* orthorhombic Y2TiO5(210) surface [#62]: r2SCAN surface energy γ 0.91 J m⁻²
* NiIrSi [Pnma], (110) surface, no spin: r2SCAN surface energy γ 2.22 J m⁻²
* Bi2Te3 (bismuth(III) telluride) [#70], (111) surface: r2SCAN surface energy γ 0.18 J m⁻²
* Bi2MgO6 (magnesium bismuthate) [#136], (213) surface: r2SCAN surface energy γ 1.02 J m⁻²
* SrAg4Au(20-21) surface [#187]: r2SCAN surface energy γ 0.85 J m⁻²
* Ir2Pt6BeSi3(112) surface [#115]: r2SCAN surface energy γ 2.18 J m⁻²
* CuGaGeSiAsP3(010) surface [#1]: r2SCAN (remark: may be polar) surface energy γ 1.01 J m⁻²
* In4O6F(111) surface [#215]: r2SCAN+rVV10 surface energy γ 0.32 J m⁻²